Simulation summary

α-quartz SiO2(10-10) with 7.6 vicinal silanols per nm², band of the symmetric Si-C stretch of CH3 bonded to Si (mixed with the symmetric Si-O stretch of O bonded to two Si; one mode per cell) at the reacting site after the step O-H* + SiMe3(NMe2) → O-SiMe3* + HNMe2, 1.3 nm² cell
functional: r2SCAN+rVV10
remark: the product may have lower forms
average bond length for the stretching mode: 1.855 angstrom
axial component of the bond's Cartesian interatomic force constant: 15.5 eV/Å²